DFT-PBEsol predicts that wurtzite-structure GaN with 33.3% of its cation sites occupied by Gd ((0001) film at +2% biaxial strain, one quasi-random Ga32Gd16N48 cell) (remark: the same calculation in r2SCAN+rVV10 missed its lab check) has a basal-plane high-frequency permittivity ε_∞,11, 3 ∥ c of 6.95 and an ε∞ (E ∥ c) of 6.98.
RPBE predicts that interfacial Fe in the Cu(111)/Si3N4(0001) coincidence interface (beta polymorph of Si3N4) (one solute atom per 0.50 nm², matched at 9:1 surface cells, rotated by 0°, Si3N4 strained by -0.3% and -0.3%) (remark: not checked against measurements; an idealized interface, with no sites tried inside the Si3N4) has an energy change on moving the solute from a substitutional site in bulk Cu to the most stable segregation site of -0.46 eV.
LAK on r²SCAN geometries gives an O atom (neighbours Ga at 1.85 Å (which has 3 O), In at 2.05 Å (5 O), In at 2.15 Å (5 O); 2.79 Å from the defect) at an O vacancy (charge +1; the missing O was bonded to 1 Ga and 3 Zn; nearest metals Ga at 1.8 Å, Zn at 2.5 Å, Zn at 2.5 Å, Zn at 2.7 Å and Zn at 3.7 Å) in amorphous InGaZnO4 of low density (5.24 g/cm³) (remark: a learned potential made the glass; this form is never the stable one in HSE06) a N_s↑ − N_s↓ in the atom's PAW sphere of 0.008 electrons and a n_p↑ − n_p↓ within the atomic PAW sphere of 0.071 electrons.
r²SCAN + T-matrix and Boltzmann transport gives Nb_Si in 3C-SiC (charge +1, no free-carrier scattering) (remark: this method missed its lab check on dopants that give free carriers; the defect's scattering is probably a little low; may not be converged in the phonon mesh) a κ_ph (T = 300 K, n_def = 1 × 10¹⁷ cm⁻³) of 502 W m-1 K-1, a k_L (300 K, defect conc. 1e18 cm⁻³) of 478 W m-1 K-1, a κ_L at 300 K with 1 × 10¹⁹ defects/cm³ of 382 W m-1 K-1 and a lattice thermal conductivity at 300 K for a defect concentration of 1 × 10²⁰ cm⁻³ of 211 W m-1 K-1.
HSE06 on r²SCAN geometries gives a Ga atom (bonded to 4 O at 1.83 to 1.96 Å) in amorphous In-Ga-Zn oxide (In:Ga:Zn = 3:2:1) (defect-free, quenched sample 1) (remark: such values missed their lab check; a learned potential made the glass) a ⁷¹Ga NMR quadrupolar coupling parameter C_Q of -25.5 MHz.
rev-vdW-DF2 predicts that MoO2(acac) adsorbed on Mo(111) (acac: acetylacetonate) has a nearest-neighbour distance from adsorbate Mo to surface Mo of 2.58 Å, a minimum adsorbate–surface C–Mo distance of 2.28 Å, a minimum adsorbate–surface O–Mo distance of 2.01 Å, a maximum C-C bond length within the adsorbate of 1.52 Å, a length of the longest Mo-O bond within the adsorbed species of 2.13 Å and a length of the longest C-O bond within the adsorbed species of 1.43 Å.
LAK on r²SCAN geometries predicts that an In atom (neighbours O at 2.06, 2.07, 2.07 and 2.13 Å; nearest metal In at 3.24 Å; 2.23 Å from the defect) at an O vacancy (charge +2; the missing O was bonded to 3 In; nearest metals In at 2.2 Å, In at 2.5 Å, Ga at 2.7 Å, Zn at 2.7 Å and Zn at 2.8 Å) in non-crystalline In–Ga–Zn oxide with [In]:[Ga]:[Zn] = 2:1:1 (remark: such values missed their lab check, which had only other elements; a learned potential made the glass; includes a lasting rearrangement of the glass) has a C_Q (e²qQ/h) of ¹¹⁵In of 221 MHz and an EFG asymmetry parameter η of 0.80.
B2GP-PLYP-D3(BJ)//ωB97X-D3(BJ) predicts that the gas-phase dissociative ionization e⁻ + ZnEt2(OMe2) → ZnEt2⁺ + Me2O + 2 e⁻ (remark: not checked against measurements) has a 0 K thermochemical threshold energy of 8.38 eV.
r²SCAN+rVV10 gives tetragonal (P42/nmc) Hf0.5Zr0.5O2 doped with Si on 6.25% of the cation sites, plus uncompensated vacancies on 3.12% of the O sites (stress-free, one quasi-random Hf15Zr15Si2O62 cell) (remark: this method missed its lab check; the tetragonal cell is distorted, and is tetragonal only on average) a mean static dielectric constant at fixed strain of 33.5, an ε_min^S (static, smallest principal value) of 19.0, a middle principal static relative permittivity at fixed strain of 34.8 and a highest principal static relative permittivity at constant strain of 46.8.
ωB97M-V//ωB97X-D3(BJ) gives gaseous SnMe3(Me-amd) (name: (N,N'-dimethylacetamidinato)trimethyltin) (remark: the ion is at best metastable) a weight of Sn-centered 5p orbitals in the rearranged anion's excess-electron orbital of 35 %, a weight of Sn-centered 5s orbitals in the rearranged anion's excess-electron orbital of 20 %, a weight of C-centered 2p orbitals in the rearranged anion's excess-electron orbital of 15 %, a weight of N-centered 2p orbitals in the rearranged anion's excess-electron orbital of 14 %, a weight of H-centered 1s orbitals in the rearranged anion's excess-electron orbital of 5 % and a weight of C-centered 2s orbitals in the rearranged anion's excess-electron orbital of 4 %.
CCSD(T)//ωB97X-D3(BJ) gives dissociative electron attachment to gas-phase SiF(SH) forming SH⁻ and SiF (remark: not checked against measurements) a 0 K thermochemical threshold energy of 1.47 eV.
ωB97M-V//PBE0-D3(BJ) predicts that the gas-phase reaction Zn(C2H5)(dmap) → Zn(C2H5)(CH3) + CH3N(CH3)CH2CHO (dmap: 1-dimethylamino-2-propoxide) (remark: not checked against measurements) has a molar reaction enthalpy at 298 K of 153.0 kJ mol⁻¹.